Formula	Symmetry	System	Method	Remark	Result
gaseous S(OMe)2	-	name: dimethoxosulfur	binary-encounter-Bethe (BEB) theory on Hartree-Fock orbitals with an ωB97M-V threshold	not checked against measurements	70 eV total electron ionisation (EI) cross-section 11.5 Å²; 100 eV total electron ionisation (EI) cross-section 11.4 Å²; 200 eV total electron ionisation (EI) cross-section 9.34 Å²; 500 eV total electron ionisation (EI) cross-section 5.61 Å²; 1000 eV total electron ionisation (EI) cross-section 3.43 Å²
silicon	P63/mmc, No. 194	1/3[-12-10](10-10) slip, slip plane in the smaller of the interplanar spacings, 1.11 Å	PBEsol on r2SCAN geometries	not checked against measurements	unstable stacking fault energy γ_usf with in-plane relaxation also allowed 1993 mJ/m²
polar orthorhombic (Pca21) ZrO2 with Ti on 6.25% of the cation sites	-	(001) film with εxx = εyy = -2% in the film plane, one Zr30Ti2O64 SQS supercell, all polar units switched together via the tetragonal phase	r2SCAN+rVV10	this method missed its lab check; real films switch at far lower fields	intrinsic switching field from the maximum slope of the energy path, forward 10.1 MV/cm; ideal coercive field from the steepest point of the switching energy profile, backward 11.5 MV/cm
H atom transfer from adsorbed CH3C(CH3)N to the Si-terminated NiSi2(111) surface, leaving CH3C(CH2)N*	-	-	optB88-vdW//rev-vdW-DF2	not checked against measurements	reaction energy for separately adsorbed reactants and products 0.00 eV
bare Ru(0001)	-	surface Ru atom (bonded to 9 Ru, and to Cl and Si of the adsorbate; level with the adsorbate-free surface's top heavy atom) beside reacted SiH2Cl2 (split into Cl2Si (on Ru) and 2 × H (on Ru)), coverage 0.99 per nm²	RPBE ΔSCF on r2SCAN+rVV10 geometries	its lab check passed, but had no case like this; other products may be lower	Ru 3d5/2 core-level binding energy (CLBE, Fermi-level reference, aligned to one measured peak) 279.77 eV; EB(Ru 3d5/2) − EB(substrate Ru 3d5/2) -0.23 eV
In-Ga-Zn oxide (amorphous, 2:3:1 metal atomic ratio)	-	O atom (bonded to 2 Ga and 1 Zn; 3.05 Å from the defect) at an O vacancy (charge +2; the missing O was bonded to 1 In and 2 Ga; nearest metals Ga at 2.2 Å, In at 2.3 Å, Ga at 2.4 Å, Ga at 3.4 Å and Zn at 3.5 Å)	HSE06 on r2SCAN geometries	such values missed their lab check; a learned potential made the glass	oxygen-17 quadrupolar coupling C_Q 5.60 MHz
amorphous SiO2 with 4.1 OH per nm²	-	reaction O-H* + Ru(chd)(CO)3 → O-Ru(CO)3(chd·H)* (Ru(chd)(CO)3 = tricarbonyl(1,3-cyclohexadiene)ruthenium) at a full inhibitor layer of bis(dimethylamino)dimethylsilane (bound by SiMe2(NMe2)2 + H* → SiC4H12N* + C2H7N; 2.1 per nm²), 1.45 nm² cell, gas at 10 Pa	transition-state theory on ωB97M-V//r2SCAN+rVV10	not checked against measurements; from a constrained structure, not a true saddle; one patch of a glass that a learned potential made; the final products' energy is unknown; the slab has a lower form; with estimated vibrations	log10 of the site-normalized net reaction rate in s⁻¹ at 150 °C, with competing channels neglected -45.4; log10 of the site-normalized net reaction rate in s⁻¹ at 250 °C, with competing channels neglected -37.1; log10 of the site-normalized net reaction rate in s⁻¹ at 350 °C, with competing channels neglected -31.4
a-InGaZnO4 at a low density of 4.75 g/cm³	-	O atom (bonded to 1 In, 1 Ga and 1 Zn; to 1 In and 2 Ga without the defect; 3.78 Å from the defect) at interstitial H (charge -1; as a hydroxyl; nearest metals Zn at 2.3 Å, Ga at 2.3 Å, In at 2.6 Å, In at 2.8 Å and In at 2.8 Å)	LAK on r2SCAN geometries	such values missed their lab check; a learned potential made the glass; it may ionize in a larger cell; metals trap two of the electrons, and in HSE06 such forms are almost never as stable as charge +1; includes a lasting rearrangement of the glass	oxygen-17 quadrupolar coupling C_Q 4.70 MHz
Al surface vacancy on Al-terminated D0_22-Al3Ta(101)	-	most stable bulk-truncated termination	RPBE + transition-state theory with r2SCAN vibrations	the same calculation in r2SCAN missed its lab check on pure metals' adatoms; this ideal face wouldn't be stable in equilibrium	log10[Dd (cm²/s)] along [010] at T = 300 °C -7.9; log10(δD_s / cm³ s⁻¹) at 100 °C along [010], stoichiometric crystal -23.4; log10(δD_s / cm³ s⁻¹) at 300 °C along [010], stoichiometric crystal -19.1; log10(δD_s / cm³ s⁻¹) at 400 °C along [010], stoichiometric crystal -17.9
W (110), bare	-	reaction AlEt3 → C6H14Al* + H* (by C-H scission; AlEt3 = triethylaluminium), A = 1.13 nm², P = 10 Pa	transition-state theory on rev-vdW-DF2//r2SCAN+rVV10	this method missed its lab check on sticking probabilities; a lower path may exist; a lower, reacted state exists; with estimated vibrations	log10 of the site-normalized net reaction rate in s⁻¹ at 150 °C, with competing channels neglected 4.4; log10 of the site-normalized net reaction rate in s⁻¹ at 250 °C, with competing channels neglected 4.3; log10 of the site-normalized net reaction rate in s⁻¹ at 350 °C, with competing channels neglected 4.3; log10 of the site-normalized net reaction rate in s⁻¹ at 450 °C, with competing channels neglected 4.3
F atom loss from gaseous CoHF to form CoH	-	-	B2GP-PLYP-D3(BJ)//ωB97X-D3(BJ)	not checked against measurements; spin-contaminated; an electronic state is unsure	bond dissociation energy at 0 K 5.50 eV
O–S pair (neutral atoms, isolated)	-	classical trajectories on the repulsive branch of the lowest potential curve found, at the stated c.m. energy	scalar-relativistic ωB97M-V	not checked against measurements	momentum-transport cross section for collisions at 100 eV 1.99 Å²; momentum-transport cross section for collisions at 300 eV 1.17 Å²; momentum-transport cross section for collisions at 1000 eV 0.483 Å²; momentum-transport cross section for collisions at 3000 eV 0.192 Å²
polar orthorhombic (Pca21) Hf0.5Zr0.5O2 with Ge on 6.25% of the cation sites	-	(001)-oriented film at -3% biaxial strain, single Hf15Zr15Ge2O64 special quasirandom structure	HSE06 on r2SCAN+rVV10 geometries	not checked against measurements	computed band gap (counting any defect levels) 5.4 eV
reaction Ni(iPr-amd)* → Ni(CH3CH(CH3)NC(CH2)NCH(CH3)CH3)* + H* on Ni/Si-terminated NiSi(111)	-	iPr-amd: N,N'-diisopropylacetamidinate	optB88-vdW//rev-vdW-DF2	the same calculation in rev-vdW-DF2 missed its lab check	activation barrier relative to the adsorbed reactant 1.66 eV
gaseous Ir(CO)4	-	name: tetracarbonyliridium	B2GP-PLYP-D3(BJ)//ωB97X-D3(BJ)	not checked against measurements	IP_vert 7.25 eV; adiabatic ionization energy (AIE) 6.83 eV; vertical electron affinity EA_v 2.10 eV; adiabatic electron affinity (AEA) 3.17 eV; VDE of the anion 3.96 eV
interstitial O near the interface of amorphous Al2O3 on amorphous InGa3Zn2O8	-	1.6 Å into the amorphous InGa3Zn2O8 from interface 2, bonded to 1 O at charge +2, bonded to 2 Ga + 1 Zn at charge -2	HSE	one site in one model; this method missed its lab check	(+1/0) charge transition level above the a-InGa3Zn2O8 VBM 1.56 eV; (+1/0) charge transition level below the CBM of amorphous InGa3Zn2O8 1.30 eV; (+1/0) charge transition level above the a-Al2O3 VBM 1.18 eV; (+1/0) charge transition level below the CBM of amorphous Al2O3 4.26 eV
H2O on Mo(110) precovered with 0.5 ML O in threefold hollow sites, (2×1) cell	-	0.89 intact molecules per nm²	r2SCAN+rVV10	-	Q_Bader(adsorbate), net 0.05 e; adsorption-induced work function change -0.64 eV
In-Ga-Zn oxide (amorphous, 1:3:6 metal atomic ratio)	-	Ga atom (bonded to 4 O; 3.77 Å from the defect) at an O vacancy holding one H (charge -1; as H on metal; the missing O was bonded to 1 Ga and 2 Zn; nearest metals Ga at 1.5 Å, Zn at 1.7 Å, Zn at 1.8 Å, Zn at 2.7 Å and Ga at 3.3 Å)	HSE06 on r2SCAN geometries	such values missed their lab check; a learned potential made the glass; metals trap two of the electrons, and in HSE06 such forms are almost never as stable as charge +1	nuclear quadrupole coupling constant C_Q of ⁷¹Ga -19.1 MHz
C dangling bond (backed by three Si, a C adatom on the hollow site) near the interface of SiO2 on the polar faces of 4H-SiC (model 4)	-	depth 0.4 Å from interface 1 into amorphous SiO2, 4H-SiC Si face (0001)	HSE	one site in one model; this method missed its lab check	C-13 Fermi-contact coupling constant of the atom with the highest spin density, charge state 0 182.9 MHz
the gas-phase dissociative ionization e⁻ + InMe(OAc) → In(OAc)⁺ + CH3 + 2 e⁻	-	-	ωB97M-V//ωB97X-D3(BJ)	not checked against measurements	thermodynamic energy threshold E_thr at 0 K 9.55 eV
the gas-phase dissociation TiCl(OH)3 → Ti(OH)3 + Cl	-	-	ωB97M-V//ωB97X-D3(BJ)	not checked against measurements	bond dissociation energy at 0 K 4.06 eV
amorphous HfO2 with 6.7 OH per nm²	-	reaction Hf(MeCp)2Me2 → Hf(MeCp)2Me* + Me* (Hf(MeCp)2Me2 = dimethylbis(methylcyclopentadienyl)hafnium), 1.19 nm² cell, gas at 10 Pa	transition-state theory on ωB97M-V//r2SCAN+rVV10	r2SCAN+rVV10 missed its lab check on sticking probabilities; a lower path may exist; crowded by its periodic images; one patch of a glass that a learned potential made; other bonds change too; with estimated vibrations	base-10 logarithm of the unimolecular rate constant from the adsorbed state in s⁻¹ at 250 °C -3.3
reaction RhCp(CO)2* + O* → RhCp(CO)* + CO2* on Rh(111) precovered with 10.2 O per nm²	-	cell cross-section 1.57 nm^2	harmonic transition-state theory on optB88-vdW//rev-vdW-DF2	the same calculation in rev-vdW-DF2 missed its lab check on clean surfaces' barriers; may be too fast, as any rise to the separated fragments isn't counted	log10 of the forward reaction rate per site in s⁻¹ at unit coverages and 200 °C 0.7; log10 of the forward reaction rate per site in s⁻¹ at unit coverages and 300 °C 2.9; log10 of the forward reaction rate per site in s⁻¹ at unit coverages and 400 °C 4.4
anatase titanium dioxide	I41/amd, No. 141	point defect Cu_Ti, charge -1, spin 1, about D2d symmetry, nucleus: Ti with 6 O at 1.87 to 1.98 Å, 3.74 Å from the atom with the most spin, mean of 4 alike	HSE	not checked against measurements	nuclear quadrupole coupling constant CQ of ⁴⁷Ti -9.29 MHz; EFG asymmetry (Vxx − Vyy)/Vzz 0.46